SnWBa4O8 (P4/mmm) by mBEEF → density of states within about 0.4 eV of the Fermi level 0.210 states/eV per atom
Ni2La3N6 (I4/mmm) by HSEsol (remark: not the ground state; doubtful) → density of states within about 0.4 eV of the Fermi level 0.595 states/eV per atom